an extra Ge atom in silicon-rich hydrogenated amorphous silicon nitride (SiN:H) with 13% H, charge +1, mean over cells' lowest sites by r2SCAN meta-GGA (remark: this method missed its lab check; the glass is a bond-switching model; an electronic state is unsure) -> distance from Ge to its nearest atom 1.72 Å
AlN in P63mc, Ge on Al's site at the threading mixed (a+c) dislocation, Burgers vector 1/3⟨11-23⟩, line along [0001], glide plane (1-100), lowest core structure found, one defect per 10.0 Å of line by r2SCAN meta-GGA -> distance from Ge to its nearest atom (at the core, charge +1) 1.84 Å, Löwdin charge of Ge (at the core, charge +1) 1.25 e, distance of its best site from the core's centre (charge +1) 2.5 Å, excess Voronoi volume of its best site in the clean core (charge +1) 1.9 %